DFT results

Formula; Method; Remark; Valence-band edge of the film above that of the substrate [eV]; Conduction-band edge of the film above that of the substrate [eV]
SrBi2Ta2O9(100)/SrO(100) junction; r²SCAN+rVV10 with HSE06 band edges; -; -0.44; -1.48
CuRhO2(01-12)/PbZrO3(001) junction; r²SCAN+rVV10 with HSE06 band edges; -; 0.91; -0.33
P63/mmc BaNiO3(10-10) on P-3m1 SrMg2Sb2(0001); r²SCAN+rVV10 with HSE06 band edges; -; -2.63; -0.72
ZnTe(110)/CuAlTe2(110) junction, fit 2; DFT-HSE06; this method missed its lab check; -0.20; -0.27
t-HfO2(001)/SrBi2Ta2O9(100) junction; r²SCAN+rVV10 with HSE06 band edges; -; -0.50; 2.07
Pnma CaSnO3(001) on P-4m2 HgCdTe2(100) [zincblende (110)]; r²SCAN+rVV10 with HSE06 band edges; -; -2.60; 1.17
Fm-3m Na2O(110) on Pna21 MgGeN2(010); r²SCAN+rVV10 with HSE06 band edges; -; -0.65; -1.22
F-43m InP(110) on P-3m1 Ba3MgNb2O9(11-20); r²SCAN+rVV10 with HSE06 band edges; -; 2.73; -0.14
Ba3MgNb2O9(11-20)/ZnWO4(110) junction; r²SCAN+rVV10 with HSE06 band edges; -; 0.91; 0.82
BiTaO4(010)/Ba3P2O8(0001) junction; r²SCAN+rVV10 with HSE06 band edges; -; 0.34; -2.50
cubic ZnS(110)/BaAu2O4(112) junction; r²SCAN+rVV10 with HSE06 band edges; -; 0.50; 0.90
Ta3I7(110)/NbBO4(100) junction; r²SCAN+rVV10 with HSE06 band edges; -; 2.61; -0.45
I-42d CuInS2(101) on I-42d CuGaSe2(101), fit 2; r²SCAN+rVV10; not checked against measurements; -0.14; -0.36
GeS(100)/BAs(110) junction; r²SCAN+rVV10 with HSE06 band edges; -; -0.39; -0.45
ZnSnP2(110)/Ag2SO4(011) junction; r²SCAN+rVV10 with HSE06 band edges; -; 1.54; 0.09
CaPdF6(11-20)/BaO2(001) junction; r²SCAN+rVV10 with HSE06 band edges; -; -2.58; -2.00
GaP(110)/CuAlS2(110) junction, fit 3; DFT-HSE06; this method missed its lab check; 0.52; -0.39
DyCl3(021)/CaF2(111) junction; r²SCAN+rVV10 with HSE06 band edges; 4f levels left out; 2.76; -1.95
Pnma LaYO3(100) on Pm-3m ScF3(110); r²SCAN+rVV10 with HSE06 band edges; -; 3.11; 0.67
AgCl(100)/Sb2S3(100) junction; r²SCAN+rVV10 with HSE06 band edges; -; 0.06; 0.63
P4/ncc Sr3SiO5(101) on P21/c ZrO2(11-1); r²SCAN+rVV10 with HSE06 band edges; -; 0.27; 0.68
P4/nmm LaCuOSe(100) on F-43m GaSb(110); r²SCAN+rVV10 with HSE06 band edges; -; -0.64; 1.37
Ba2MgWO6(110)/BeTe(110) junction; r²SCAN+rVV10 with HSE06 band edges; -; -3.43; -1.52
YSF(0001)/TiS2(0001) junction; r²SCAN+rVV10 with HSE06 band edges; -; -0.16; 2.76